Simulation summary

- ordered InAl0.5Ga0.5Se3 (space group P1): MGGAC CBM effective mass 0.25 m_e
- Ca2MgSe3 (calcium magnesium selenide) (space group P-3m1): WC CBM effective mass 0.41 m_e
- In5GaAs3PSb2 (space group P1): HSE06 CBM effective mass 0.03 m_e
- MgZn5Se6 (magnesium zinc selenide) (space group Pmm2): PBEsol CBM effective mass 0.11 m_e
- ordered Sn0.25Ge0.5Si0.25O2 (space group Immm): LDA CBM effective mass 0.27 m_e
- Cd6HgS6Se (space group R3m): PBEsol CBM effective mass 0.07 m_e
- Y2SiMoO8 (space group I-4): LDA CBM effective mass 2.55 m_e
- Ca2SiSe5 (space group Cm): PBEsol (remark: doubtful: the gap is so narrow that the bands may be inverted) CBM effective mass 0.24 m_e
- BaTiWO6 (barium titanium tungsten oxide) (space group P312): PBEsol (remark: doubtful) CBM effective mass 2.55 m_e
- BeZn3SeTe3 (space group Cm): vdW-DF3-opt1 CBM effective mass 0.14 m_e
- BaAs2Te4 (space group R-3m): r2SCAN+rVV10 CBM effective mass 0.13 m_e
- NiAl2S4 (space group C2/m): BEEF-vdW CBM effective mass 1.49 m_e